Computed values

AlH2(EtCp) adsorbed on Al/Ru-terminated RuAl(110) | rev-vdW-DF2 (remark: an adsorbate's ring lies on the surface, and has nearly left its metal) | shortest bond from adsorbate Al to surface Ru 2.45 Å | shortest bond from adsorbate Al to surface Al 2.56 Å | shortest bond from adsorbate C to surface Ru 2.23 Å | shortest bond from adsorbate H to surface Ru 1.70 Å | longest C-C bond length within the adsorbate 1.54 Å | Al-C bond length within the adsorbate 2.04 Å